[PBEsol + Landauer transport] Sn on the Si site at the (011) twin boundary in MnP-type NiSi, segregant areal density 1.51 nm^-2 (remark: the same calculation in r2SCAN missed its lab check on pure metals' clean boundaries; may not be converged): increase in resistance-area product over the clean boundary = 0.080 fΩ m², specific resistance = 1.86 fΩ m², average electron reflection coefficient = 51.5 %, ballistic Landauer conductance per unit area = 0.2765 ×10¹⁵ S/m²
[harmonic transition-state theory on RPBE//rev-vdW-DF2] reaction Rh(MeCp)(chd)* → Rh(MeCp)* + chd* on Rh(211) precovered with 7.9 O per nm², 1.78 nm² cell, chd: 1,3-cyclohexadiene (remark: the barrier may be too high, as the path starts above the reactants' lowest state; the surface itself rearranges; the layer rearranges into a higher form than its reference, and a lower one may exist; may be too fast, as any rise to the separated fragments isn't counted): log10 of the probability of reaction per impinging gas molecule at 300 °C, provided the layer does not block it = -35.3
[HSE06 on r²SCAN geometries] a-In–Ga–Zn–O with cation ratio In:Ga:Zn = 1:1:2, O atom (bonded to 1 Ga and 2 Zn; 3.71 Å from the defect) at an O vacancy with one H 4.3 Å away (charge -1; as H on metal; the missing O was bonded to 2 In and 2 Zn; the metals nearest to the vacant site are In at 1.7 Å, Zn at 1.9 Å, Zn at 2.0 Å, Zn at 2.6 Å and Zn at 3.3 Å) (remark: such values missed their lab check; a learned potential made the glass; it may ionize in a larger cell; metals trap two of the electrons, and in HSE06 such forms are almost never as stable as charge +1; includes a lasting rearrangement of the glass): electric quadrupole coupling constant C_Q of the O-17 nucleus = 4.42 MHz
[PBEsol + defect scattering theory] TiSi2 in Cmcm, added P atom, having taken the site of one Si, which it pushed off (remark: not checked against measurements; less reliable, as a host atom has left its site): direction-averaged residual resistivity per atomic percent in the dilute limit = 50.5 μΩ cm per at.%
[r²SCAN ΔSCF on r²SCAN+rVV10 geometries] bare Pt(111) slab, C atom (in C12H9Co2O6; bonded to O and Co, and to Pt of the surface; one of 4 alike) of reacted dicobalt hexacarbonyl tert-butylacetylene (split into C12H9Co2O6 (on Pt) and H (on Pt)), at a coverage of 0.94/nm² (remark: not checked against measurements; other products may be lower): core-level C 1s binding-energy shift (relative to C bonded to O and Co in gaseous CCTBA, a mean over 6 such atoms, after adding the adsorbate-free surface's work function) = -1.78 eV, initial-state part of the C 1s shift (relative to C bonded to O and Co in gaseous CCTBA, a mean over 6 such atoms, after adding the adsorbate-free surface's work function) = 0.81 eV, final-state (screening) part of the C 1s shift (relative to C bonded to O and Co in gaseous CCTBA, a mean over 6 such atoms, after adding the adsorbate-free surface's work function) = -2.59 eV
[r²SCAN on HSE06 geometries] monoclinic Ga2O3, Al(Ga)–Ti(Ga) center, charge 0, spin 1/2, on the Ga site with 6 O at a mean 2.00 Å and the Ga site with 6 O at a mean 2.00 Å, about C1 symmetry, nucleus: Ga with 4 O at 1.82 to 1.86 Å, 3.33 Å from the atom with the most spin (remark: rough, as it's sensitive to the k-mesh; the isotropic part lacks core polarization; in a test radical the isotropic part was over 25% off the all-electron value): isotropic hf interaction constant a of ⁶⁹Ga = 47.2 MHz, axial hyperfine coupling constant b of ⁶⁹Ga (with A∥ = a + 2b) = 1.26 MHz
[optB86b-vdW on r²SCAN geometries] TiAl3 in I4/mmm, no. 139, vacancy-assisted Sb migration, Al-site substitutional–vacancy pair, vacancy also on the Al site (remark: not checked against measurements; an upper bound; activation energies built on it missed their lab check): migration energy in the (001) plane = 0.86 eV, Em (3D), upper bound = 1.59 eV, energy of the highest solute–vacancy exchange transition state above the lowest-energy solute–vacancy pair = 0.75 eV
[DFT-LDA] AbBcA BaCcB → AbBcA CbAaC slide of an α-In2Se3-type In2S3 bilayer, upper layer fourfold side up, lower fourfold side down, strain: +4% biaxial, stacking order: bottom → top, anions: uppercase (remark: the same calculation in r2SCAN+rVV10 missed its lab check): width of a shear domain wall in the Frenkel–Kontorova model = 2.65 nm
[r²SCAN] Ni2Si in Pnma, no. 62, Sn(Si), chemical potentials bounded by the elemental phases or spontaneous vacancy formation, competing compounds not considered (remark: not checked against measurements): defect formation energy of dissolved Sn, Ni-rich chemical potentials, bulk Sn reference = 0.24 eV, defect formation energy of dissolved Sn, Si-rich chemical potentials, bulk Sn reference = 1.82 eV
[optB88-vdW//rev-vdW-DF2] reaction Ru(acac)2(CO)2* + H* → Ru(acac)(CO)2* + Hacac* on Ru(0001) precovered with 7.5 H per nm², 1.59 nm² cell, Hacac: acetylacetone (enol), acac: acetylacetonate (remark: the same calculation in rev-vdW-DF2 missed its lab check on clean surfaces' barriers; only an estimate, as no saddle converged): ΔE‡ from the separately adsorbed reactants = 1.57 eV
[r²SCAN+rVV10] α-cristobalite SiO2(101) with 4.9 single silanols per nm², band of the C-C stretch of CH2 bonded to C and O (mixed with the rock of CH2 bonded to C and O; one mode per cell) at the reacting site after the step O-HfCl3* + glycol → O-HfCl2(OCH2CH2OH)* + HCl (earlier: HfCl4 binds at O-H and loses Cl as HCl), 1.6 nm² cell (remark: the product may have lower forms): mean bond distance of the stretching bonds = 1.512 Å, Cartesian spring constant between the bonded atoms along the internuclear axis = 18.7 eV/Å², band composition (share of the assigned motion) = 29 %
[HISS] N vacancy near the SiO2/Al0.25Ga0.75N interface, polar faces of Al0.25Ga0.75N, in Al0.25Ga0.75N, 5.9 Å from interface 2 (Al0.25Ga0.75N (000-1), N face, against SiO2), 2 Al + 2 Ga neighbours (remark: one site in one model; shallow levels aren't counted): stable defect charge at EF − EV = 0, with EV that of Al0.25Ga0.75N = 3 e, stable charge q at the Al0.25Ga0.75N conduction-band edge Fermi level position = -1 e